Computed values

With LAK with a full core hole on r²SCAN geometries, we obtain for an O atom (of a hydroxyl; neighbours In at 2.23 Å (which has 6 O), In at 2.24 Å (6 O), Zn at 2.34 Å (6 O); H at 0.974 Å; 0.97 Å from the defect) at interstitial H (charge +1; as a hydroxyl; nearest metals In at 2.4 Å, Zn at 2.5 Å, Zn at 2.6 Å, In at 2.6 Å and In at 2.6 Å) in a-In–Ga–Zn–O with cation ratio In:Ga:Zn = 3:1:1 (remark: such values missed their lab check; a learned potential made the glass) an oxygen K-edge absorption threshold shift ΔE relative to the same atom in the absence of the defect of 1.84 eV and an E_centroid(with defect) − E_centroid(without defect) for the same atom's O K-edge absorption of 0.86 eV.